With harmonic transition-state theory on r²SCAN+rVV10//rev-vdW-DF2, we obtain for the reaction hfac* + HCOOH* → Hhfac* + HCOO* on Ir(100) (Hhfac: hexafluoroacetylacetone (enol), hfac: hexafluoroacetylacetonate) (remark: the same calculation in rev-vdW-DF2 missed its lab check on barriers) a log10 of the forward reaction rate per site in s⁻¹ at unit coverages and 200 °C of 11.4, a log10 of the forward reaction rate per site in s⁻¹ at unit coverages and 300 °C of 11.5, a log10 of the forward reaction rate per site in s⁻¹ at unit coverages and 400 °C of 11.6 and a log10 of the reverse rate constant in s⁻¹ at 300 °C, per site at unit coverages of 6.4.
With r2SCAN, we obtain for Zn2SnO4 (P4122) with 12.5% of the Sn sites occupied by Hf (1.5×10²¹ cm⁻³) (periodic array of neutral dopants, at the undoped r2SCAN lattice, site symmetry 2) (remark: not checked against measurements) an interatomic distance from Hf averaged over its first nearest neighbors (1NN) of 2.084 Å, a d_min(Hf–NN) of 2.009 Å, a largest first-shell Hf–neighbor separation of 2.161 Å, an off-centre displacement of hafnium of 0.07 Å and an average nearest-neighbor distance of the replaced atom in the undoped crystal of 2.076 Å.
With r²SCAN ΔSCF, we obtain for a defect pair of a Ge-on-Si substitution and an O-on-C substitution in 4H-SiC (P6_3mc, no. 186) (4H polytype, charge +2, on the C site with 4 Si at 1.88 to 1.90 Å and the Si site with 4 C at 1.89 to 1.90 Å, atom: C with 3 Si at 1.88 to 1.92 Å and 1 Ge at 1.90 Å, 1.9 Å from the defect) (remark: such values missed their lab check) a C 1s BE shift referenced to the same crystallographic site in the pristine host of 1.13 eV, a C 1s core-level shift with respect to the site-averaged pristine bulk value of 1.15 eV, a C 1s BE shift due to initial-state effects, relative to the same lattice site in the pristine bulk of 1.24 eV and a core-hole screening component of the carbon 1s XPS chemical shift vs. the same crystallographic site in the defect-free crystal of -0.11 eV.
With HSE06 ΔSCF on r²SCAN+rVV10 geometries, we obtain for a Si atom (bonded to 2 H, and to O and Al of the surface) of intact adsorbed SiH2 on bare alpha-Al2O3 (0001) (adsorbed at a surface density of 0.73 × 10¹⁴ per cm²) (remark: its lab check passed, but had no case like this; at best metastable, as a reacted form is lower) an E_B(Si 2p3/2) (adsorbate-free surface E_vac = 0, calibrated to one experimental line) of 105.41 eV.
Calculations on titanium-doped ZrO2 in the polar Pca2_1 phase, Ti on 12.5% of cation sites ((001)-oriented film at -2% epitaxial strain, biaxial, one Zr28Ti4O64 special quasirandom structure, uniform switching through the Pbcm phase, oxygen ions passing through the cation planes) with r²SCAN+rVV10 (remark: not checked against measurements) yield a polarization reversal barrier of 85.2 meV per formula unit, an E_reversed − E_initial (dopants fixed in place) of 0.0 meV per formula unit and a c-axis spontaneous polarization, half the polarization change on switching of 64.7 μC/cm2.
With HSE06 ΔSCF on r²SCAN geometries, we obtain for B on Mg's site next to a vacancy of Mg in MgO (Fm-3m) (charge -1, atom: B with 3 O at 1.39 to 1.46 Å and 2 Mg at 2.39 Å, part of the defect) (remark: such values missed their lab check, which had only other elements) a B 1s XPS chemical shift vs. B on the Mg site (q = +1) of -1.25 eV.
Calculations on the reaction Hf-O + H2S → Hf-SH + H-O of one molecule with one Hf-O bond in a-HfSiO4 (single typical site: bond length 2.02 Å, Hf under attack with 6 O neighbors, departing O with 3 Hf neighbors and angles to the bond of 113° and 147°) with r²SCAN+rVV10 (remark: this method missed its lab check on reaction energies; a learned potential made the glass; other bonds change too; the search is unsure in glasses with a metal; the attacked bond doesn't fully break; includes a lasting rearrangement of the glass) yield a reaction free energy ΔG (T = 25 °C, p = 1 bar for each gas) of 1.34 eV, a reaction free energy ΔG (T = 400 °C, p = 1 bar for each gas) of 2.01 eV and a reaction free energy ΔG (T = 900 °C, p = 1 bar for each gas) of 2.87 eV.
With r2SCAN, we obtain for a Zn atom (neighbours O at 1.87, 1.96, 1.99 and 1.99 Å; nearest metal Zn at 2.84 Å) in a-GaZnO (Ga:Zn = 1:1) (defect-free, melt-quenched sample 6) (remark: not checked against measurements; a learned potential made the glass) a Zn 1s binding energy shift in the initial-state approximation, relative to the Zn mean in the pristine film of 0.23 eV.